Compound, Method, Minimum bond length from adsorbed-species carbon to surface tantalum [Å], Minimum bond length from adsorbed-species nitrogen to surface tantalum [Å], d_C–N of the adsorbed species [Å], Maximum N–H bond distance in the adsorbate [Å]
CNH2 adsorbed on N-terminated ε-TaN(10-11), rev-vdW-DF2, 2.12, 2.31, 1.44, 1.03